Calculated properties

According to r2SCAN+rVV10, C₁₁H₁₁NO₄ (space group P2₁) has a formation energy of -0.33 eV/atom.
According to DFT-r2SCAN, Na₂PSeS₂ (space group C2/m) has a volume of 23.6 Å³/atom.
At the DFT-HSE06 level, TlK₄Cl₅ (space group Immm) shows a calculated band gap of 4.81 eV.
At the DFT-r2SCAN level, HfZrMoPd (space group F-43m) shows a reflectance (450 nm) of 51 %, a reflectance (550 nm) of 57 %, a reflectance (633 nm) of 60 % and a reflectance (650 nm) of 62 %.